DFT results

near-interface V_O, SiO2 on the polar faces of Al0.25Ga0.75N, 1.1 Å into the amorphous SiO2 from interface 2, the N face, (000-1), of Al0.25Ga0.75N against SiO2, total charge 0, reaction: Si-Si + H2O → Si-OH + H-Si / r²SCAN+rVV10 (remark: one path at one site in one model; the bonds that change differ from those named; an end point may not be fully relaxed; the reactants have a lower arrangement; not checked against measurements) / energy of the initial state relative to the neutral site alone and H2O in the gas: -0.58 eV
regular Hf-O bond near the o-Hf0.5Zr0.5O2(100)/a-Al2O3 interface, 0.0 Å into the amorphous Al2O3 from interface 1, total charge 0, reaction: among the atoms of Hf-O + H2O, a step that breaks Al-O, Al-O, Al-O and O-H and forms Zr-O, Hf-O, Al-O, Al-O, Al-O and O-H / hybrid DFT (HSE06) (remark: one path at one site in one model; not checked against measurements) / energy of the initial state relative to the neutral site alone and H2O in the gas: 0.03 eV / energy of the final state relative to the neutral site alone and H2O in the gas: 0.06 eV